Simulation summary

r2SCAN+rVV10 run on amorphous SiO2 surface with 4.1 OH groups per nm², band of the rock of CH3 bonded to C (mixed with the C-C stretch of CH2 bonded to C and Si; the lower in wavenumber of 2 such; one mode per cell) at the reacting site after the step O-H* + Si(nPr)Cl3 → O-Si(nPr)Cl2* + HCl, cell area 1.5 nm² (remark: not checked against measurements; one small patch, and a learned potential made the glass; the product may have lower forms) finished: surface-normal component of the infrared intensity per cell = 16 km/mol
PBEsol run on hydroxylated (-111) surface of monoclinic HfO2 with 2.3 terminal OH/nm² and 2.3 bridging OH/nm², band of the skeletal bend at Mo bonded to five C and O (mixed with the skeletal bend at O bonded to C and Hf; the highest in wavenumber of 3 such; one mode per cell) at the reacting site after the step Mo(CO)6 → Mo(CO)5* + CO, cell area 1.3 nm² (remark: not checked against measurements; the product may have lower forms; rough, from few k-points) finished: IR intensity per cell summed over both in-plane directions = 33 km/mol